First-principles data

Compound & Space group & Theory & net magnetic moment μ [μ_B/atom] \\
\hline
Ca$_2$GdIn$_9$ & I4/mmm, #139 & DFT (PBEsol) & 0.59 \\
Mn$_2$AlB$_2$ MAB phase & Cmmm, #65 & PBEsol+SOC & 0.14 \\
Ni$_3$AuC & Pm-3m, #221 & WC & 0.00 \\
Ni$_9$AuSn$_2$ & P4/mmm, #123 & r2SCAN meta-GGA & 0.21 \\